formula  space group  system  method  result
Cu3TeS3Cl  R3m  +1% biaxial strain in the (11-20) plane  PBE  mean electron effective mass 0.39 m_e
AlScN2  C2/m  -  revPBE  formation energy -1.30 eV/atom
Sr2CoVO6  P4/mmm  P = 8 GPa  MACE-MPA-0 (machine-learned potential)  volume 11.2 Å³/atom
Co8CN  Fm-3m  -  MACE-MPA-0 (machine-learned potential)  bulk modulus 200 GPa